Computed values

- trigonal MgZn2P2 (P-3m1): the RPA on the volume (on r2SCAN's orbitals) volume by the RPA 17.37 Å³ per atom
- orthorhombic Ba2BiCoO5 (Pma2): r2SCAN+U net moment 0.00 μB per atom
- orthorhombic PbAu2O5 (Pmn2_1): r2SCAN+rVV10 volume 13.3 Å³ per atom
- orthorhombic WBeB (Pnma): DFT-r2SCAN net moment 0.00 μB per atom
- LiMn2Al (Fm-3m): DFT-r2SCAN density 4.09 g/cm³, energy above competing phases 47 meV/atom, cohesive energy 3.03 eV/atom, states at Fermi level 0.29 per eV per atom
- Cd3Ni2Mn3O8 (C222): r2SCAN+U density 6.83 g/cm³, energy above competing phases 72 meV/atom
- hexagonal Cr2Mo2N3 (P6_3/mmc): DFT-r2SCAN largest atomic moment 2.16 μB, magnetisation 0.00 T, size of the spin polarisation at Fermi level 0.00 %, lead of parallel spins over the best other order -333 meV per magnetic atom
- orthorhombic NaHgAs (Pnma), start: HSE06: G₀W₀@HSE06 with spin-orbit coupling margin of the class by G0W0 0.80 eV, inversion energy by G0W0 (negative if inverted) -0.80 eV, lasting inversion energy by G0W0 -0.80 eV